Crystal; Symmetry; Case; Theory; Remark; Formation enthalpy [eV]
trigonal Sr3NbTi2O9; P-3m1; neutral Ti(Sr) center (site 2 of 2), 30-atom cell, chemical potentials of the pure elements; LDA; doubtful: it includes the strain energy of another functional's geometry; 4.17
hexagonal Sr2PdGa3; P-6m2; neutral H(i) center, 24-atom cell, chemical potentials of the pure elements; PET-OMat-S (machine-learned potential); -; -0.20